When CsLaPbF6 in P31c (P3 order with 100% unlike pairs) is calculated with PET-MAD-S 1.6 (machine-learned potential), the E_f is -3.5 eV per atom.